Q: What does DFT-LDA give for Cu5NiSn2 (Pmm2)?
A: The formation energy is 0.01 eV per atom.

Q: What does rev-vdW-DF2 give for Ge2InBiTe5 (P-3m1)?
A: The formation energy is -0.16 eV per atom.